Computed values

Q: What does optB86b-vdW give for La3Y (P63/mmc) (remark: doubtful: it includes the strain energy of another functional's geometry)?
A: The ΔHf is 0.04 eV atom⁻¹.

Task: estimate the DFT (r2SCAN) result for a 2D slab of Hf4Se4Te3S (P3m1) (thickness of 2 layers) (remark: doubtful).
Answer: valence band maximum below the vacuum level 5.08 eV

Q: What does DFT-PBE give for the (10-10) face of wurtzite InP (P63mc) (slab thickness = 3.6 Å)?
A: The nearest-neighbor distance averaged over all atoms is 2.516 Å, the slab thickness between the outermost nuclei is 1.842 Å and the shortest interatomic distance is 2.516 Å.

Task: estimate the DFT-PBEsol result for the (100) face of Mn2AlB2 MAB phase (slab thickness = 8.6 Å).
Answer: nearest-neighbor distance averaged over all atoms 1.996 Å, slab thickness between the outermost nuclei 7.295 Å and shortest interatomic distance 1.741 Å

Q: What does DFT-PBEsol give for a neutral vacant lanthanum site in L12 La3In (Pm-3m) (supercell of 32 atoms, under indium-rich conditions) (remark: doubtful)?
A: The formation energy E_f is 0.95 eV.

Q: What does DFT-PBEsol give for P substituting for N (next to 2 Nb and 4 Ta) in TaNbCN (Pmm2) (25% P)?
A: The unit cell dimension a is 3.166 Å, the cell parameter along the b axis is 4.502 Å, the unit cell dimension c is 6.460 Å, the average nearest-neighbor distance at the 6-coordinate dopant site is 2.465 Å and the change in average atomic volume is 6.673 %.

Q: What does rSCAN give for Co2HfSi2 (I4/mmm)?
A: The D(E) averaged from about 0.4 eV below to about 0.4 eV above EF is 0.466 states/eV per atom.

Task: estimate the rSCAN result for a sheet of GeBiSbTe4 (R3m) (2 layers) (remark: doubtful).
Answer: conduction band minimum below the vacuum level 4.14 eV